{"formula": "Hf2Ta3WC6", "sg": "C2", "xc": "GGA-PBE", "N(E) within ~0.4 eV of EF [states/eV per atom]": 0.299}
{"formula": "Al2Cu", "sg": "P-3m1", "case": "+1% axial strain in the [1-100] direction", "xc": "GGA-PBEsol", "softest optical mode frequency at q = 0 (negative if unstable) [cm^-1]": 159.6}
{"formula": "NaSbF6", "sg": "Fm-3m", "xc": "AM05", "CBM effective mass [m0]": 1.01}
{"formula": "BaMnSO2", "sg": "P4/mmm", "xc": "PET-OMat-S (machine-learned potential)", "mean atomic volume [A^3/atom]": 16.9}